Calculated properties

monoclinic CaO₂ (C2/c), -1.5% biaxial strain in the (001) plane by PET-OMat-S (machine-learned potential) → Tr(κL)/3 at 300 K 10.54 W/m·K, average lattice thermal conductivity of the isotopically pure crystal at 300 K 10.69 W/m·K
cubic In₈Bi₇P (F4̄3m) by r²SCAN (remark: doubtful; metallic, and in good metals electrons carry most of the heat; the lattice part leaves out scattering by electrons, so may be too high) → Tr(κL)/3 at 300 K 3.038 W/m·K, average lattice thermal conductivity of the isotopically pure crystal at 300 K 3.039 W/m·K